First-principles data

optB88-vdW predicts that orthorhombic AuPt₃La (Imm2) (remark: doubtful: it includes the strain energy of another functional's geometry) has a mixing enthalpy with respect to I4/mmm LaAu₄ and I4/mmm LaPt₄ of 4.535 meV atom⁻¹.
DFT-HSE06 predicts that orthorhombic Au₃PtLa (Imm2) (remark: doubtful: the cell and its end members may not have kept one structure) has a mixing enthalpy with respect to I4/mmm LaAu₄ and I4/mmm LaPt₄ of -17.91 meV atom⁻¹.